At the HSE06 on r²SCAN geometries level, an H atom (neighbours Zn at 1.67 Å (which has 3 O), In at 1.89 Å (2 O); nearest O at 2.85 and 2.98 Å) at an O vacancy holding one H (charge -1; as H on metal; the missing O was bonded to 2 In and 2 Zn; nearest metals In at 1.5 Å, In at 2.1 Å, Zn at 2.5 Å, Zn at 2.6 Å and Ga at 3.9 Å) in low-density non-crystalline InGaZnO₄ (mass density 5.24 g/cm³) (remark: such values missed their lab check, which had only other elements; a learned potential made the glass; metals trap two of the electrons, and in HSE06 such forms are almost never as stable as charge +1) shows a NQCC C_Q for ²H of 0.079 MHz and an electric field gradient asymmetry parameter of 0.11.